zircon (ZrSiO$_{4}$), O vacancy complexed with substitutional C on the O site, at the global minimum of its migration energy profile by DFT-r2SCAN (remark: not checked against measurements) -> relaxation volume in charge state -2 with the Fermi level at the valence band maximum 5.8 Å³, defect relaxation volume in charge state -2 at E$_{F}$ = E$_{CBM}$ -3.1 Å³
InP, In-on-P antisite defect, most stable configuration of each charge state by DD-r2SCAN -> relaxation volume in charge state -1 with the Fermi level at the valence band maximum 19.1 Å³, defect relaxation volume in charge state -1 at E$_{F}$ = E$_{CBM}$ 5.1 Å³, strain derivative of the defect formation energy, dE_f/dε, for biaxial tension in the (001) plane, q = -1, E$_{F}$ at the VBM -77 meV/%, lowest slope of formation energy vs. tensile strain among defect orientations, uniaxial stress along [110], charge -1, Fermi level at the valence band maximum -59 meV/%, upper limit over orientations of the formation energy vs. tensile strain slope, uniaxial stress along [110], charge -1, Fermi energy at the valence band edge -17 meV/%
OsAl in Pm-3m, He trapped at a vacancy of Os, He next to 8 Al and 6 Os by DFT-r2SCAN (remark: rough, from a coarse k-mesh) -> relaxation volume 1.0 Å³
argutite (GeO$_{2}$), Ge vacancy complexed with substitutional Sb on the Ge site, most stable configuration of each charge state by DD-r2SCAN (remark: not checked against measurements) -> relaxation volume in charge state -2 with the Fermi level at the valence band maximum 11.8 Å³, defect relaxation volume in charge state -2 at E$_{F}$ = E$_{CBM}$ -4.9 Å³
orthorhombic Si$_{2}$N$_{2}$O in Cmc2$_{1}$, substitutional vanadium on the Si site, most stable configuration of each charge state by DFT-HSE06 (remark: not checked against measurements) -> relaxation volume in charge state -1 with the Fermi level at the valence band maximum 12.1 Å³, defect relaxation volume in charge state -1 at E$_{F}$ = E$_{CBM}$ 2.8 Å³
tetragonal WSi$_{2}$ in I4/mmm, F at an interstitial site, F at its preferred site, with 1 Si and 1 W in its coordination shell by DFT-r2SCAN (remark: rough, from a coarse k-mesh) -> relaxation volume 16.6 Å³
cubic Y$_{2}$O$_{3}$ in Ia$\bar{3}$, substitutional Hf on the Y site complexed with substitutional Ca on the Y site, most stable configuration of each charge state by DD-r2SCAN (remark: not checked against measurements) -> relaxation volume in charge state +1 with the Fermi level at the valence band maximum -4.7 Å³, defect relaxation volume in charge state +1 at E$_{F}$ = E$_{CBM}$ 0.0 Å³
4H-SiC, substitutional N on the C site complexed with substitutional As on the Si site, most stable configuration of each charge state by DD-r2SCAN (remark: not checked against measurements) -> relaxation volume in charge state +1 with the Fermi level at the valence band maximum 3.0 Å³, defect relaxation volume in charge state +1 at E$_{F}$ = E$_{CBM}$ 3.5 Å³, strain derivative of the defect formation energy, dE_f/dε, for biaxial tension in the (001) plane, q = +1, E$_{F}$ at the VBM -157 meV/%, lowest slope of formation energy vs. tensile strain among defect orientations, uniaxial stress along [100], charge +1, Fermi level at the valence band maximum -98 meV/%, upper limit over orientations of the formation energy vs. tensile strain slope, uniaxial stress along [100], charge +1, Fermi energy at the valence band edge 8 meV/%
baddeleyite (ZrO$_{2}$), O vacancy complexed with substitutional Ta on the Zr site, most stable configuration of each charge state by DD-r2SCAN (remark: not checked against measurements) -> relaxation volume in charge state -1 with the Fermi level at the valence band maximum -3.8 Å³, defect relaxation volume in charge state -1 at E$_{F}$ = E$_{CBM}$ -4.1 Å³, strain derivative of the defect formation energy, dE_f/dε, for biaxial tension in the (001) plane, q = -1, E$_{F}$ at the VBM -25 meV/%, strain sensitivity of the charged-state formation energy at the VBM, q = -1, uniaxial tensile stress along [100], signed per unit tensile strain -16 meV/%
monoclinic Ga$_{2}$O$_{3}$, H at an interstitial site complexed with substitutional Hf on the Ga site, most stable configuration of each charge state by DD-r2SCAN (remark: the pair may not be bound; not checked against measurements) -> relaxation volume in charge state +2 with the Fermi level at the valence band maximum 11.1 Å³, defect relaxation volume in charge state +2 at E$_{F}$ = E$_{CBM}$ 25.5 Å³, strain derivative of the defect formation energy, dE_f/dε, for biaxial tension in the (001) plane, q = +2, E$_{F}$ at the VBM -171 meV/%, strain sensitivity of the charged-state formation energy at the VBM, q = +2, uniaxial tensile stress along [100], signed per unit tensile strain -37 meV/%
wurtzite GaN in P63mc, Mn on Ga's site next to P on N's site, in its lowest form at each charge by DD-r2SCAN (remark: not checked against measurements) -> relaxation volume in charge state +1 with the Fermi level at the valence band maximum 12.7 Å³, defect relaxation volume in charge state +1 at E$_{F}$ = E$_{CBM}$ 18.8 Å³, strain derivative of the defect formation energy, dE_f/dε, for biaxial tension in the (001) plane, q = +1, E$_{F}$ at the VBM -352 meV/%, lowest slope of formation energy vs. tensile strain among defect orientations, uniaxial stress along [100], charge +1, Fermi level at the valence band maximum -166 meV/%, upper limit over orientations of the formation energy vs. tensile strain slope, uniaxial stress along [100], charge +1, Fermi energy at the valence band edge -95 meV/%
diamond cubic Si in Fd-3m, Au on Si's site next to Te on Si's site, in its lowest form at each charge by DFT-HSE06 -> V$_{rel}$ (q = 0) 16.2 Å³, lowest (most negative or least positive) strain derivative of the formation energy among defect orientations, (001) biaxial tension, q = 0 -166 meV/%, max. slope of formation energy vs. (001) biaxial tensile strain across orientational variants of the defect, charge 0 -103 meV/%, strain derivative of the defect formation energy for uniaxial stress along [110] (tensile strain positive), charge state 0, minimum over defect orientations -104 meV/%, strain sensitivity of the defect formation energy under [110] uniaxial tensile stress, signed maximum over orientations (q = 0) -23 meV/%